When substitutional iron on the beryllium site (Fe_Be) in BeO (beryllium oxide) (space group P4₂/mnm, No. 136) (1 in 16) is calculated with DSH, the computed E_gap (HOMO-LUMO) is 7.491 eV, the total spin magnetic moment of the cell is 4 μ_B and the largest on-site spin moment is 3.705 μ_B.

When Ti₂Mo₃S₁₀ (space group Cm, No. 8) is calculated with r²SCAN+D3(BJ), the unit-cell edge length a is 15.20 Å, the lattice constant b is 3.232 Å, the lattice parameter c is 11.11 Å, the D_calc is 4.309 g/cm3, the nearest-neighbor distance averaged over all atoms is 2.397 Å and the β (conventional cell) is 95.78 deg.

We ran LAK on a free-standing 2D crystal of SnBiSbTe₄ (space group P2/m, No. 10) (1 layer) and found that its harmonic mean of the directional hole effective masses is 0.157 m₀.

When a SrMg₂As₂(112̄0) slab (space group P3̄m1, No. 164) (17.6 Å film) is calculated with MACE-MPA-0 (machine-learned potential), the surface energy σ is 0.75 J/m².

We ran HISS on Ca₆O₅F (space group C2/m, No. 12) and found that its electronic density of states near the Fermi level (within about 0.4 eV) is 0.168 states/eV per atom.

We ran LDA (VWN) on tungsten at a substitutional site (W_Co) in fcc cobalt (1 in 27) and found that its electronic density of states near the Fermi level (within about 0.4 eV) is 1.291 states/eV per atom, its electron spin polarization in an energy window around EF is -52.30 % and its largest on-site spin moment is 1.662 μ_B.

We ran MS-B86bl on Nb₃Pd₂ (space group I4/mmm, No. 139) and found that its electronic density of states near the Fermi level (within about 0.2 eV) is 0.773 states/eV per atom.

When Cs2CdGeS2O2 (space group C2) is calculated with HSE (remark: doubtful: the cell and its end members may not have kept one structure), the mixing energy relative to Cs₂CdGeO₄ and Cs₂CdGeS₄ in the I4̄ structure is 43.91 meV atom⁻¹.

We ran GGA-PBEsol on Rb₂LiRhH₆ (space group P3̄m1, No. 164) and found that its frequency of the lowest Γ-point optical mode (negative values denote imaginary frequencies) is 58.62 cm⁻¹.

We ran GGA-PBEsol on substitutional ruthenium on the palladium site (Ru_Pd) (site 2 of 2) in D022 NbPd₃ (1 in 27) and found that its electronic density of states near the Fermi level (within about 0.4 eV) is 0.539 states/eV per atom.

We ran PET-OMat-S (machine-learned potential) on a Ta₃Mo₄(0001) slab (space group R3̄m, No. 166) (6.5 Å film) and found that its surface energy σ is 3.20 J/m².

When substitutional gallium on the tin site (Ga_Sn) (next to 6 S) in WSnS₃Se (space group Pmm2, No. 25) (25% Ga) is calculated with TASK, the electronic density of states near the Fermi level (within about 0.4 eV) is 0.333 states/eV per atom.

When Nb₃VTe₈ (space group R3̄m, No. 166) is calculated with rVV10 (remark: not the ground state), the frequency of the lowest Γ-point optical mode (negative values denote imaginary frequencies) is 28.01 cm⁻¹.

When substitutional iron on the vanadium site (Fe_V) in scheelite-type yttrium orthovanadate (1 in 4) is calculated with AK13, the total spin magnetic moment of the cell is 3 μ_B and the largest on-site spin moment is 2.283 μ_B.

When Hg₂MgZn₃SSe₅ (space group Cm, No. 8) is calculated with r²SCAN, the computed bandgap is 1.03 eV.

We ran MACE-MPA-0 (machine-learned potential) on the (100) surface of Y4CoAg (space group C2/c) (4.1 Å film) and found that its surface energy σ is 1.14 J/m².